SrLuO4 (Cm, No. 8); WC; formation energy per atom -2.46 eV atom⁻¹
BaSrI2Cl2 (R3m, No. 160); DFT-LDA (remark: doubtful: it includes the strain energy of another functional's geometry); formation energy per atom -2.32 eV atom⁻¹
InAlSe2 (C2/m); hybrid DFT (HSE06); formation energy per atom -0.76 eV atom⁻¹
Sr2YInAg2Se6 (Cm); DFT (PBEsol); formation energy per atom -1.20 eV atom⁻¹
SrH4O2Cl2 (C2/m, No. 12); DFT (PBEsol); formation energy per atom -1.58 eV atom⁻¹; vs lab value: SrH4O2Cl2 (C2/c): formation enthalpy -1438 kJ/mol (298 K)
MoAu2 (Fd-3m, No. 227); WC; formation energy per atom 0.71 eV atom⁻¹
Ca2AlGaO5 (Cm); DFT (r2SCAN); formation energy per atom -2.95 eV atom⁻¹
Pt5Cd (P4/mmm, No. 123); DFT (r2SCAN); formation energy per atom -0.12 eV atom⁻¹
Na2InAsI6 (R3, No. 146); PET-OMAD-S (machine-learned potential); formation energy per atom -0.77 eV atom⁻¹
K2CaSn2S4 (C2/m); DFT (r2SCAN); formation energy per atom -1.27 eV atom⁻¹
MgZn3Se4 (P-43m, No. 215); DFT (r2SCAN); formation energy per atom -0.99 eV atom⁻¹
HfZrN (Cmmm, No. 65); DFT (r2SCAN); formation energy per atom -1.37 eV atom⁻¹
In3GaAl2As6 (Pmm2, No. 25); PET-OMAD-S (machine-learned potential); formation energy per atom -0.28 eV atom⁻¹
CaLaS2 (P4/mmm); TM; formation energy per atom -2.25 eV atom⁻¹
CdSnS2 (P6_3mc, No. 186); rVV10; formation energy per atom -0.57 eV atom⁻¹
Al2TeS (C2/m); PET-MAD-S 1.6+D3(BJ) (machine-learned potential); formation energy per atom -0.71 eV atom⁻¹